First-principles data

With r2SCAN+rVV10, we obtain for C14H8Cu2N6O [C2/c] an energy of formation of 0.07 eV/atom.

Calculations on monoclinic BaCu2H4 [Cc] with r²SCAN yield an energy of formation of -0.26 eV/atom.

Calculations on monoclinic NaAgSnSe3 [P2_1/m] with r2SCAN+rVV10 yield an energy of formation of -0.58 eV/atom.

Calculations on monoclinic Sr2AgSn2 [C2/m] with r²SCAN yield an energy of formation of -0.65 eV/atom.

With r²SCAN, we obtain for Pt3AuZn2 [P4/mmm] an energy of formation of -0.42 eV/atom.

Calculations on monoclinic ZnIn4Ga3 [C2/m] with r²SCAN yield an energy of formation of 0.06 eV/atom.

Calculations on Rh5Zn2GaB2 [P4/mbm] with r²SCAN yield an energy of formation of -0.52 eV/atom.

Calculations on monoclinic TiV6Cr2 [C2/m] with r²SCAN yield an energy of formation of 0.04 eV/atom.

With r²SCAN, we obtain for cubic VCrFeGe [F-43m] an energy of formation of -0.05 eV/atom.

With r²SCAN, we obtain for orthorhombic TbWB4 [Pbam] an energy of formation of -0.65 eV/atom.

With r²SCAN, we obtain for tetragonal La2NiIn8 [P4/mmm] an energy of formation of -0.48 eV/atom.

With r²SCAN, we obtain for orthorhombic La5YGa6 [Cmmm] an energy of formation of -0.62 eV/atom.

Calculations on monoclinic Ba6AuIn2N [P2_1/c] with r²SCAN yield an energy of formation of -0.56 eV/atom.

Calculations on monoclinic Y6CoAu2 [P2_1/c] with r²SCAN yield an energy of formation of -0.42 eV/atom.

Calculations on monoclinic NpSbBr6 [C2] with r2SCAN+rVV10 yield an energy of formation of -1.25 eV/atom.

Calculations on tetragonal HgAl2O4 [I-4] with r²SCAN yield an energy of formation of -2.38 eV/atom.